Computed values

[HSE12] As3BiRu2 (Pm): strong-absorption edge at α = 10 × 10⁴ cm⁻¹ = 1.516 eV, power reflection coefficient at 589 nm = 47.21 %, refractive index at 589 nm = 4.978, extinction coefficient at 589 nm = 1.407, refractive index at 193 nm = 1.625, extinction coefficient at 193 nm = 3.117
[evGW0@r2SCAN] Bi2CuLiO2S2 (P-4m2): strong-absorption edge at α = 10 × 10⁴ cm⁻¹ = 2.749 eV, power reflection coefficient at 589 nm = 27.92 %, refractive index at 589 nm = 3.228, extinction coefficient at 589 nm = 0.193, refractive index at 193 nm = 2.504, extinction coefficient at 193 nm = 2.023
[r2SCAN] Al4As3Sb (P-4m2): strong-absorption edge at α = 10 × 10⁴ cm⁻¹ = 2.920 eV, power reflection coefficient at 589 nm = 30.05 %, refractive index at 589 nm = 3.426, extinction coefficient at 589 nm = 0.055, refractive index at 193 nm = 1.213, extinction coefficient at 193 nm = 2.597
[r2SCAN+rVV10] Sn2SeTe (Cm): strong-absorption edge at α = 10 × 10⁴ cm⁻¹ = 1.283 eV, power reflection coefficient at 589 nm = 55.06 %, refractive index at 589 nm = 4.936, extinction coefficient at 589 nm = 2.950, refractive index at 193 nm = 0.999, extinction coefficient at 193 nm = 1.945
[PBEsol] AuGaSe2 (P42/m): strong-absorption edge at α = 10 × 10⁴ cm⁻¹ = 2.761 eV, power reflection coefficient at 589 nm = 24.66 %, refractive index at 589 nm = 2.973, extinction coefficient at 589 nm = 0.000, refractive index at 193 nm = 1.747, extinction coefficient at 193 nm = 2.272
[LAK] Ge2HgMgP4 (I-4): strong-absorption edge at α = 10 × 10⁴ cm⁻¹ = 2.456 eV, power reflection coefficient at 589 nm = 33.21 %, refractive index at 589 nm = 3.715, extinction coefficient at 589 nm = 0.135, refractive index at 193 nm = 1.740, extinction coefficient at 193 nm = 2.371
[MVS] O8Pb5Sn (P-1): strong-absorption edge at α = 10 × 10⁴ cm⁻¹ = 3.314 eV, power reflection coefficient at 589 nm = 17.00 %, refractive index at 589 nm = 2.403, extinction coefficient at 589 nm = 0.000, refractive index at 193 nm = 1.702, extinction coefficient at 193 nm = 1.308
[r2SCAN] Ba2In2O5 (P21/c): strong-absorption edge at α = 10 × 10⁴ cm⁻¹ = 3.437 eV, power reflection coefficient at 589 nm = 9.835 %, refractive index at 589 nm = 1.914, extinction coefficient at 589 nm = 0.000, refractive index at 193 nm = 1.955, extinction coefficient at 193 nm = 0.664
[rVV10] CH6N3O4Re (P-1): strong-absorption edge at α = 10 × 10⁴ cm⁻¹ = 4.045 eV, power reflection coefficient at 589 nm = 11.78 %, refractive index at 589 nm = 2.045, extinction coefficient at 589 nm = 0.000, refractive index at 193 nm = 1.676, extinction coefficient at 193 nm = 1.040
[TPSS] GeO8SiZr2 (I-4m2): strong-absorption edge at α = 10 × 10⁴ cm⁻¹ = 5.057 eV, power reflection coefficient at 589 nm = 12.90 %, refractive index at 589 nm = 2.121, extinction coefficient at 589 nm = 0.000, refractive index at 193 nm = 2.393, extinction coefficient at 193 nm = 0.994
[BEEF-vdW] CuNOTh (P4/nmm): strong-absorption edge at α = 10 × 10⁴ cm⁻¹ = 2.448 eV, power reflection coefficient at 589 nm = 30.85 %, refractive index at 589 nm = 3.477, extinction coefficient at 589 nm = 0.268, refractive index at 193 nm = 1.816, extinction coefficient at 193 nm = 1.899
[PBEsol] NiWO4 (P2/c), -2% biaxial strain in the (010) plane: strong-absorption edge at α = 10 × 10⁴ cm⁻¹ = 2.142 eV, power reflection coefficient at 589 nm = 29.49 %, refractive index at 589 nm = 3.310, extinction coefficient at 589 nm = 0.449, refractive index at 193 nm = 1.801, extinction coefficient at 193 nm = 1.188
[PBEsol] YScO3 (Pnma), -3% uniaxial strain along [001], other dimensions held: strong-absorption edge at α = 10 × 10⁴ cm⁻¹ = 4.911 eV, power reflection coefficient at 589 nm = 15.17 %, refractive index at 589 nm = 2.276, extinction coefficient at 589 nm = 0.000, refractive index at 193 nm = 2.640, extinction coefficient at 193 nm = 1.269
[HSE06] CuSeTl (P63/mmc): strong-absorption edge at α = 10 × 10⁴ cm⁻¹ = 2.204 eV, power reflection coefficient at 589 nm = 34.73 %, refractive index at 589 nm = 3.834, extinction coefficient at 589 nm = 0.356, refractive index at 193 nm = 1.771, extinction coefficient at 193 nm = 2.114
[HSE06] P2SiZn (Pna21): strong-absorption edge at α = 10 × 10⁴ cm⁻¹ = 3.474 eV, power reflection coefficient at 589 nm = 26.48 %, refractive index at 589 nm = 3.120, extinction coefficient at 589 nm = 0.000, refractive index at 193 nm = 2.218, extinction coefficient at 193 nm = 2.676; vs experimental value: P2SiZn (I-42d): refractive index = 3.06 (at 900 nm, in the basal plane, 300 K)
[rev-vdW-DF2] AgAuS (Ima2): strong-absorption edge at α = 10 × 10⁴ cm⁻¹ = 1.498 eV, power reflection coefficient at 589 nm = 33.41 %, refractive index at 589 nm = 3.432, extinction coefficient at 589 nm = 0.986, refractive index at 193 nm = 1.611, extinction coefficient at 193 nm = 1.606
[AM05] N2TeZr2 (Immm): strong-absorption edge at α = 10 × 10⁴ cm⁻¹ = 2.169 eV, power reflection coefficient at 589 nm = 38.70 %, refractive index at 589 nm = 4.267, extinction coefficient at 589 nm = 0.317, refractive index at 193 nm = 2.209, extinction coefficient at 193 nm = 1.624
[HSE06] MgO (P3m1): strong-absorption edge at α = 10 × 10⁴ cm⁻¹ = 5.686 eV, power reflection coefficient at 589 nm = 5.672 %, refractive index at 589 nm = 1.625, extinction coefficient at 589 nm = 0.000, refractive index at 193 nm = 1.857, extinction coefficient at 193 nm = 0.250; vs experimental value: MgO (Fm-3m): refractive index = 1.71 (infrared, 1-5 um)
[rev-vdW-DF2] CHgN2 (P21/c), biaxially strained by -1% in the (001) plane: strong-absorption edge at α = 10 × 10⁴ cm⁻¹ = 2.873 eV, power reflection coefficient at 589 nm = 19.81 %, refractive index at 589 nm = 2.604, extinction coefficient at 589 nm = 0.016, refractive index at 193 nm = 2.079, extinction coefficient at 193 nm = 1.265
[HSE06] CdLi4N2 (C2/m), biaxially strained by -2.4% in the (0001) plane: strong-absorption edge at α = 10 × 10⁴ cm⁻¹ = 2.831 eV, power reflection coefficient at 589 nm = 22.20 %, refractive index at 589 nm = 2.782, refractive index at 193 nm = 1.670, extinction coefficient at 193 nm = 1.364
[vdW-DF2] CdO4SnZn2 (P2/m): strong-absorption edge at α = 10 × 10⁴ cm⁻¹ = 1.698 eV, power reflection coefficient at 589 nm = 27.05 %, refractive index at 589 nm = 2.998, extinction coefficient at 589 nm = 0.675, refractive index at 193 nm = 1.850, extinction coefficient at 193 nm = 1.167
[HSE06] Ag2K2Se4Ti (C222): strong-absorption edge at α = 10 × 10⁴ cm⁻¹ = 3.074 eV, power reflection coefficient at 589 nm = 17.61 %, refractive index at 589 nm = 2.446, extinction coefficient at 589 nm = 0.000, refractive index at 193 nm = 1.946, extinction coefficient at 193 nm = 1.114
[r2SCAN] Ag2Bi2O4Se2Zr (I4/mmm), biaxially strained by +0.75% in the (001) plane: strong-absorption edge at α = 10 × 10⁴ cm⁻¹ = 1.874 eV, power reflection coefficient at 589 nm = 34.21 %, refractive index at 589 nm = 3.557, refractive index at 193 nm = 1.859, extinction coefficient at 193 nm = 1.886
[mBJ] zinc blende MgSe, biaxially strained by +3% in the (001) plane: strong-absorption edge at α = 10 × 10⁴ cm⁻¹ = 4.952 eV, power reflection coefficient at 589 nm = 12.19 %, refractive index at 589 nm = 2.073, extinction coefficient at 589 nm = 0.000, refractive index at 193 nm = 2.782, extinction coefficient at 193 nm = 1.864; vs experimental value: unstrained MgSe (phase not stated): refractive index = 2.44 (at 589 nm)